Sr2Sn3O8 [C2/m] by r²SCAN+D3(BJ)-ATM → formation enthalpy -2.36 eV per atom
BaPdZn2 [R3m] by DFT-PBEsol → formation enthalpy -0.41 eV per atom
BaSiF6 [Fm-3m] by SevenNet-0 (machine-learned potential) → formation enthalpy -3.45 eV per atom [experiment: BaSiF6 (R-3m): formation enthalpy -2894 kJ/mol (298 K)]
RbLiHgTe [F-43m] by DFT-PBEsol → formation enthalpy -0.56 eV per atom
Zr4P2SeS3 [Pm] by rVV10 → formation enthalpy -1.48 eV per atom
SnSi3S4Te4 [P1] by HSE06+D3(BJ) → formation enthalpy -0.39 eV per atom
VMo [Pm-3m] by optB88-vdW → formation enthalpy -0.13 eV per atom
W2VSi2Ge [Cmmm] by r²SCAN+D3(BJ) → formation enthalpy 0.14 eV per atom
AgSc2AsSe2 [I-4m2] by optB88-vdW → formation enthalpy -1.01 eV per atom
Sr2Pt2InSi [P4mm] by r²SCAN+SOC → formation enthalpy -0.73 eV per atom
ScGe2SbS5 [Cm] by r²SCAN+rVV10 → formation enthalpy -0.81 eV per atom
NaZnAsO4 [I-4] by PBEsol+D3(BJ) (remark: doubtful: it includes the strain energy of another functional's geometry) → formation enthalpy -1.56 eV per atom
TiRu2 [Cmmm] by SG4 → formation enthalpy -0.24 eV per atom
LiCdIrH6 [F-43m] by DFT-r2SCAN → formation enthalpy -0.28 eV per atom
Li2PbSnS2Se2 [C2] by DFT-r2SCAN → formation enthalpy -0.92 eV per atom
Pt2CuAl3 [P-3m1] by DFT (LDA) → formation enthalpy -0.78 eV per atom
Ba2SrAl2O6 [C2/m] by SevenNet-0 (machine-learned potential) → formation enthalpy -2.75 eV per atom
BiSbS2F2 [Pmn21] by r²SCAN+D3(BJ) → formation enthalpy -1.36 eV per atom
Tl3TaS4 [I-43m] by DFT-HSE06 → formation enthalpy -0.76 eV per atom
CaPdSb2O6 [R3] by DFT-PBEsol → formation enthalpy -1.34 eV per atom
IrIn2 [Fm-3m] by DFT-HSE06 (remark: doubtful: it includes the strain energy of another functional's geometry) → formation enthalpy -0.26 eV per atom
Mo2PtCo [Pmm2] by optPBE-vdW → formation enthalpy -0.14 eV per atom
In3BN2P2 [P-4m2] by DFT-HSE06 (remark: doubtful: it includes the strain energy of another functional's geometry) → formation enthalpy 0.05 eV per atom
Sn2GeSi [Pmm2] by DFT-r2SCAN → formation enthalpy 0.12 eV per atom